Simulation summary

| formula | symmetry | system | experiment | method | remark | result |
|---|---|---|---|---|---|---|
| tetragonal K2MgH2F2 (001) | I4/mmm | 13.3 Å slab | - | HSE06@PBE | - | IP 5.14 eV |
| orthorhombic ordered In0.5Ga0.5P0.5As0.5 | C222 | Vac_In (q = 0) defect, biaxially strained by -2.4% in the (110) plane (ordered-cell indices), supercell of 32 atoms | - | r²SCAN | - | calculated largest spacing between adjacent energy levels near the Fermi level 0.670 eV; calculated E_LUMO − E_HOMO 0.000 eV |
| monoclinic ordered Hf0.5Zr0.5O2 | P21 | - | - | PBEsol | - | calculated largest spacing between adjacent energy levels near the Fermi level 3.637 eV; calculated E_LUMO − E_HOMO 3.637 eV |
| wurtzite LiI | - | Te_I defect, 1 of 18 replaced | - | PBE | - | total magnetization of the cell 1 Bohr magnetons; largest on-site spin moment 0.327 Bohr magnetons |
| tetragonal SrMnO3 | I4/mcm | - | SrMnO3 (cubic, Pm-3m): ordered moment 2.6 μB (for Mn, 77 K) | PBEsol | - | largest on-site spin moment 2.459 Bohr magnetons |
| trigonal Ga5AlP4As2 | P3m1 | As_Ga (q = 0) defect (site 1 of 5), 36-atom supercell, elemental reference states | - | PET-OMat-S (machine-learned potential) | - | formation energy 1.51 eV |
| rhombohedral BiRuAl2O6 | R3 | Mn_Al defect (site 2 of 2), Mn doping level: 12.5% | - | PBEsol | doubtful | DOS within ~0.4 eV of E_F 0.344 states/eV per atom; spin polarisation near the Fermi level -51.38 % |
| trigonal GaAl5N6 | P31m | - | - | SevenNet-l3i5 (machine-learned potential) | - | VRH shear modulus G 111.3 GPa; E_Hill 279.7 GPa; elastic modulus C11 352.0 GPa; elastic modulus C12 132.3 GPa; elastic modulus C13 100.3 GPa; elastic modulus C33 358.2 GPa |
| CuInS2 | P63/mmc | Ge substituting for In, 1 in 8 | - | PET-OMat-S (machine-learned potential) | - | substitution energy 1.29 eV |
| TaNbO5 | P2/m | P substituting for O (site 2 of 6), 1 in 20 | - | r2SCANh | - | calculated largest spacing between adjacent energy levels near the Fermi level 2.102 eV; calculated E_LUMO − E_HOMO 2.102 eV; total magnetization of the cell 1 Bohr magnetons; largest on-site spin moment 0.460 Bohr magnetons |
| orthorhombic Al2GaAs3 (010) | Imm2 | 6.1 Å slab | - | RPBE | - | IP 5.01 eV |
| Cd3F2Br3Cl | Fmm2 | - | - | PBE | - | density ρ 3.930 g/cm^3; ⟨d_NN⟩ 2.419 Å; a-axis length 8.576 Å; b 11.12 Å; c-axis length 11.52 Å; mean interatomic distance between bromine and its 3 nearest neighbouring atoms 2.807 Å |